Simulation summary

At the PBE+U level, NaFeCrO₄ (P4₃22) shows a calculated E_CBM − E_VBM over the mesh k-points only (may exceed the true E_g, taken as 0 if below 0.1 eV) of 0.83 eV. At the DFT (PBE) level, Mg₁₂NiGeSi₄ (P6̄2m) shows a calculated E_CBM − E_VBM over the mesh k-points only (may exceed the true E_g, taken as 0 if below 0.1 eV) of 0.00 eV. At the r2SCAN meta-GGA level, Ba₄V₆MoO₁₆ (Fmm2) shows a calculated E_CBM − E_VBM over the mesh k-points only (may exceed the true E_g, taken as 0 if below 0.1 eV) of 0.65 eV. According to PBE+U, Sr₆Y₂V₄O₁₅ (C2) has a calculated E_CBM − E_VBM over the mesh k-points only (may exceed the true E_g, taken as 0 if below 0.1 eV) of 1.52 eV.